DFT results

Compound; Symmetry; Functional; Remark; Bulk over shear modulus; Longitudinal sound speed [km/s]; Transverse sound speed [km/s]; Mean sound speed [km/s]; Debye temperature [K]; Minimum lattice thermal conductivity [W/(m K)]
LaGaSe2; Pm; r²SCAN+rVV10; -; 1.63; 4.38; 2.54; 2.82; 289; 0.62
BaNiAgP; P4/nmm; DFT (r2SCAN); metallic, and in good metals electrons carry most of the heat; 2.50; 3.59; 1.83; 2.05; 217; 0.51
Ca4Ga3Sn; Pmm2; DFT (r2SCAN); metallic, and in good metals electrons carry most of the heat; 1.45; 4.63; 2.78; 3.07; 303; 0.62
Sr2PdPt4In3; P-4m2; DFT (r2SCAN); metallic, and in good metals electrons carry most of the heat; 3.99; 3.46; 1.50; 1.70; 180; 0.46